Computed values

crystal, symmetry, system, functional, remark, ΔEf [eV]
Na, Im-3m, "neutral C interstitial, 32-atom cell, from the pure elements", SOGGA, doubtful: it includes the strain energy of another functional's geometry, 4.10